Calculated properties

Crystal, Symmetry, System, Theory, Result
Ga1 O6 Sc3(21-31) slab, #148, -, r²SCAN, CO adsorption energy (ΔE_ads) at a cationic metal or metalloid center -0.55 eV
perovskite YVO3(121) slab, #62, -, r²SCAN, CO adsorption energy (ΔE_ads) at a cationic metal or metalloid center -1.03 eV
α-Cu3V2O8(011) slab, -, on: cation, r²SCAN+U, CO adsorption energy (ΔE_ads) at a cationic metal or metalloid center -0.26 eV; H2O adsorption energy (ΔE_ads) at a cationic metal or metalloid center -0.75 eV; CO adsorption energy minus H2O adsorption energy on a metal/metalloid cation 0.49 eV
CaBiO3, P21/c, (11-3) surface, r²SCAN, CO adsorption energy (ΔE_ads) at a cationic metal or metalloid center -0.34 eV